First-principles data

| crystal | space group | system | experiment | functional | result |
|---|---|---|---|---|---|
| In<sub>14</sub>MnMgLiAs<sub>16</sub>(011) surface | Fmm2, No. 42 | - | - | r²SCAN+rVV10 | surface energy 0.8 J/m2 |
| TiFe intermetallic | Pm-3m, No. 221 | (221) facet, spin-unpolarized | - | DFT (r2SCAN) | surface energy 3.2 J/m2 |
| zirconium beryllium hydride (Zr<sub>2</sub>Be<sub>4</sub>H<sub>3</sub>) | P6/mmm, No. 191 | - | - | DFT (r2SCAN) | volume 9 Å³/atom |
| Nb<sub>2</sub>FeAl<sub>3</sub> intermetallic | Cmcm, No. 63 | - | - | DFT (r2SCAN) | root-mean-square Fermi velocity 2.97 10⁵ m/s; plasma frequency along a 2.51 eV; plasma frequency along b 2.95 eV; plasma frequency along c 2.85 eV |
| NaCaLa4Pt6As6 | C2 | - | - | DFT (r2SCAN) | formation energy -1.3 eV/atom |
| V<sub>2</sub>Cr<sub>2</sub>AlLiO<sub>8</sub> | C222<sub>1</sub>, No. 20 | - | - | r²SCAN+U | calculated band gap 1.2 eV |
| tuite (Ca<sub>3</sub>P<sub>2</sub>O<sub>8</sub>) | - | - | Ca3P2O8 (phase not stated): formation enthalpy = -986.2 kcal/mol, or -3.29 eV/atom (298 K) | DFT (r2SCAN) | formation energy -3.1 eV/atom |
| magnesium vanadium oxide (Mg<sub>4</sub>V<sub>5</sub>O<sub>9</sub>) | P-31m, No. 162 | - | - | DFT (r2SCAN) | calculated least direct gap 1.91 eV |
| Zn<sub>3</sub>B<sub>2</sub>O<sub>6</sub> | P-1, No. 2 | - | - | evGW0 | calculated band gap 6.3 eV |
| bismuth scandium molybdenum sulfide (Bi<sub>4</sub>Sc<sub>11</sub>MoS<sub>24</sub>) | Pm, No. 6 | - | - | DFT (r2SCAN) | volume 21 Å³/atom |
| γ-Ca<sub>2</sub>SiO<sub>4</sub> | - | - | formation enthalpy = -2315.2 kJ/mol (γ (olivine), 298 K) | DFT (r2SCAN) | formation energy -3.3 eV/atom |
| Al<sub>3</sub>Ga<sub>5</sub>SiO<sub>14</sub> | R3, No. 146 | - | - | DFT (r2SCAN) | density 5.01 g/cm³; energy above competing phases 57 meV/atom; cohesive energy 5.57 eV/atom |
| niobium sulfide (Nb<sub>2</sub>S<sub>3</sub>) | P6<sub>3</sub>22, No. 182 | - | Nb2S3 (phase not stated): density = 5.9 g/cm³ (pycnometry) | DFT (r2SCAN) | density 5.04 g/cm³; energy above competing phases -31 meV/atom; cohesive energy 5.69 eV/atom |
| K<sub>3</sub>Na<sub>3</sub>B<sub>2</sub>O<sub>6</sub> | R-3c, No. 167 | - | - | r²SCAN0 | net magnetic moment 0.0 μB/atom |
| Pt5Cu3P2 | I4/mmm | - | - | DFT (r2SCAN) | net magnetic moment 0.0 μB/atom |
| rubidium beryllium zinc phosphide (Rb<sub>2</sub>BeZnP<sub>2</sub>) | Pmma, No. 51 | - | - | hybrid DFT (HSE06) | calculated least direct gap 1.29 eV; calculated band gap with spin-orbit coupling 1.29 eV |